Computed values

- perovskite-type BaTiO3 in which calcium replaces 6 of the barium atoms and hafnium replaces 6 of the titanium atoms in 8 formula units, a single unstressed quasi-random cell: LDA (remark: not checked against measurements; the perovskite cell's tilts and polarity may come from its cation order) E_form from 0.25 perovskite-type BaTiO3 and 0.75 perovskite-type CaHfO3 151.7 meV per formula unit